Computed values

Crystal & Symmetry & Case & Theory & Remark & Result \\
\hline
thallium copper sulfide TlCuS & Pnma & - & r²SCAN+rVV10 & - & atomic volume 22.5 Å³ per atom \\
Ta₇Ag₈PoF₄₈ & Cmmm & - & DFT-r2SCAN & - & mass density 5.73 g/cc; energy relative to competing phases 11 meV/atom; cohesive energy 4.72 eV/atom \\
CsSeS & P1̄ & - & r²SCAN+rVV10 & - & shear modulus G 5 GPa; modulus of elasticity in tension 13 GPa \\
ZrY₂Ca₂KSb₂Te₂Br & P4/nmm & - & DFT (LDA) & - & compression modulus 49 GPa \\
ordered In₀.₅Ga₀.₅N & P4̄m2 & (201) face & DFT-r2SCAN & may be polar & E_surf 1.77 J/m^2 \\
Co₈Mn₄NbTa₃Sb₈ & C2 & - & DFT-r2SCAN & - & mass density 9.31 g/cc; energy relative to competing phases 0 meV/atom \\
bismuth oxide Bi₈O₁₃ & P1 & - & DFT-r2SCAN & - & shear modulus G 34 GPa; modulus of elasticity in tension 83 GPa \\
barium iron nitride Ba₃FeN₃ & P6₃/m & - & DFT-r2SCAN & - & net magnetic moment μ 0.00 μB/atom \\
PaNi5 & F-43m & - & DFT-r2SCAN & - & mass density 11.23 g/cc; energy relative to competing phases 19 meV/atom; cohesive energy 5.28 eV/atom; DOS(EF) 0.83 per eV per atom \\
V₂Nb₄CrSiO₂₀ & P4̄ & (001) face & HSE06, as a correction to r²SCAN & - & HSE06 ionisation potential (IP) 9.84 eV; electron affinity (EA) from the HSE06 hybrid functional 6.66 eV \\
ScMgLiTeO₆ & R3 & - & DFT-r2SCAN & - & compression modulus 125 GPa \\
lithium cobalt phosphide LiCoP & P6̄2m & - & r²SCAN+rVV10 & - & atomic volume 11.3 Å³ per atom \\
V₃Ge₂Si₄ & C222 & Hᵢ & DFT-r2SCAN & - & binding energy for single-H insertion -0.89 eV; volume occupied by a single inserted H atom 3.1 Å3; change in total cell magnetisation on addition of one hydrogen atom 0.02 μ_B \\
lead titanium oxide Pb₂TiO₄ & P4₂/mbc & ion: Cu, by: interstitial, directions: 1 & a search for hops corrected in HSE06 (with a learned potential, which alone relaxed some or all structures) & - & HSE06 migration barrier of interstitial Cu along the lowest-energy path 0.69 eV \\
titanium vanadium boride Ti₂VB₈ & C2/m & (001) face & DFT-r2SCAN & - & E_surf 2.16 J/m^2 \\
La₆N₂H₄As₅ & C2/m & - & rev-vdW-DF2 & - & mass density 5.45 g/cc; energy relative to competing phases 60 meV/atom; DOS(EF) 0.25 per eV per atom \\